Simulation summary

compound  theory  remark  adsorption energy from the free atom (negative if bound) [eV]
single Cu adatom on a pseudomorphic Zn bilayer on Cu(111)  r2SCAN+rVV10  this method missed its lab check on metal adatoms; the adatom is metastable, as it's lower once it enters or rearranges the surface; the added element's arrangement is assumed  -2.462
isolated Ir adatom on Ir(111) with 0.25 ML of Pt substituted into the surface layer  r2SCAN+rVV10  this method missed its lab check on metal adatoms; the added element's arrangement is assumed  -5.565
isolated Sb adatom on Ru(0001)  PBEsol  not checked against measurements  -4.911
a single Rh adatom on two layers of pseudomorphic Co on Rh(111)  RPBE  the same calculation in r2SCAN+rVV10 missed its lab check on metal adatoms; it's partly embedded in the top layer; the added element's arrangement is assumed  -4.416
a single Cu adatom on two layers of pseudomorphic Ta on W(110)  r2SCAN+rVV10  this method missed its lab check on metal adatoms; the added element's arrangement is assumed  -4.118
isolated Ru adatom on 2 ML of pseudomorphic Cu on Co(0001)  r2SCAN+rVV10  this method missed its lab check on metal adatoms; the added element's arrangement is assumed  -3.519